r2SCAN predicts that a (011) slab of TiV2C2 (Immm, no. 71) (V termination above C) has a surface energy γ of 2.75 J/m2.
r2SCAN gives a (001) slab of thenardite-type Ag2SO4 (2 O termination above Ag2S) a surface energy γ of 0.39 J/m2.
r2SCAN+rVV10 gives a (0001) slab of MoSeS (P-3m1, no. 164) (Se termination above Mo) a surface energy γ of 0.20 J/m2.
r2SCAN gives a (001) slab of Li2BaSi (Pmmn, no. 59) (Ba termination above Si) a surface energy γ of 0.73 J/m2.
r2SCAN+rVV10 predicts that a (10-1) slab of BaAg2SnSe2S2 (C2, no. 5) (SeS termination above Ag) has a surface energy γ of 0.51 J/m2.
r2SCAN predicts that a (010) slab of Y3Pd2Si3 (Cmcm, no. 63) (2 Y termination above 2 Si) has a surface energy γ of 1.13 J/m2.
r2SCAN predicts that a (31-42) slab of CoSc7Cl12 (R-3, no. 148) (Sc termination above CoSc5Cl12) has a surface energy γ of 0.50 J/m2.
r2SCAN gives the (10-10) surface of GdZnIn (P63/mmc) (ending in half a plane of Gd over ZnIn) a surface energy γ of 1.48 J/m2.
r2SCAN gives a (100) slab of WO3 (P2_12_12_1, no. 19) (W termination above O) a surface energy γ of 0.86 J/m2.
r2SCAN predicts that a (001) slab of BaAg (Pnma, no. 62) (Ba termination above Ag) has a surface energy γ of 0.49 J/m2.
r2SCAN predicts that the (130) surface of Ta3SiN (Cmcm) (ending in Si over Ta) has a surface energy γ of 1.57 J/m2.
r2SCAN predicts that a (101) slab of YPdGa (Pnma, no. 62) (YPd termination above Y) has a surface energy γ of 1.16 J/m2.
r2SCAN predicts that a (110) slab of Ti3AlN (Pm-3m, no. 221) (half a layer of Ti termination above TiAlN) has a surface energy γ of 2.34 J/m2.
r2SCAN predicts that a (11-20) slab of Ca4IrO6 (R-3c, no. 167) (Ca2O2 termination above Ca) has a surface energy γ of 0.97 J/m2.
r2SCAN+rVV10 gives a (011) slab of C8H12Cu2O8P2 (P2_1/c, no. 14) (half a layer of H termination above 3 H) a surface energy γ of 0.40 J/m2.
r2SCAN+U predicts that a (0001) slab of Fe2ScF9 (P-3m1, no. 164) (half a layer of F termination above Fe) has a surface energy γ of 0.86 J/m2.
r2SCAN gives a (100) slab of NiRh2Se4 (C2/m, no. 12) (half a layer of Ni termination above 2 Se) a surface energy γ of 0.52 J/m2.
r2SCAN+rVV10 predicts that the (100) surface of C2H3KS3 (P21/c) (ending in H over 2 H, C and 2 S) has a surface energy γ of 0.13 J/m2.
r2SCAN predicts that the (10-1) surface of TiTa5C3 (C2/m) (ending in TiTa2 over Ta6C6) has a surface energy γ of 2.88 J/m2.
r2SCAN predicts that a (010) slab of Mg(BF4)F (C2/c, no. 15) (2 F termination above B) has a surface energy γ of 0.40 J/m2.
r2SCAN gives a (10-1) slab of TlFe2S3 (P2_1/m, no. 11) (Tl termination above S) a surface energy γ of 0.10 J/m2.
r2SCAN predicts that a (011) slab of Ta6Mo5Mn (Immm, no. 71) (half a layer of Mn termination above Ta) has a surface energy γ of 3.08 J/m2.
r2SCAN predicts that the (10-11) surface of Ti6Al2N (P-3m1) (ending in 2 Ti over TiAl) has a surface energy γ of 2.32 J/m2.
r2SCAN gives the (10-10) surface of NaNd3GeS7 (P63) (ending in S over S and Nd) a surface energy γ of 0.69 J/m2.
r2SCAN gives a (102) slab of ZnPt(CN)4 (P4_2/mcm, no. 132) (CN termination above CN and ZnPt) a surface energy γ of 0.36 J/m2.
r2SCAN+rVV10 predicts that a (20-1) slab of PdSiSe3 (C2/m, no. 12) (Se termination above Pd) has a surface energy γ of 0.17 J/m2.
r2SCAN+rVV10 predicts that a (10-1) slab of (NH4)2PaF7 (P2_1/c, no. 14) (F termination above F) has a surface energy γ of 0.31 J/m2.
r2SCAN gives a (100) slab of CoS2 (Pa-3, no. 205) (S termination above Co) a surface energy γ of 0.52 J/m2.
r2SCAN gives a (130) slab of Hf3ZnN (Cmcm, no. 63) (Zn termination above 3 Hf) a surface energy γ of 1.95 J/m2.
r2SCAN+rVV10 predicts that a (101) slab of Rb2SnTe5 (I4/mcm, no. 140) (half a layer of RbTe termination above Te) has a surface energy γ of 0.43 J/m2.
r2SCAN gives a (010) slab of MnIr6Al5 (Cmmm, no. 65) (Ir2Al2 termination above MnIr2Al) a surface energy γ of 2.28 J/m2.
r2SCAN predicts that a (010) slab of BaMgH4 (Cmcm, no. 63) (2 H termination above Ba) has a surface energy γ of 0.30 J/m2.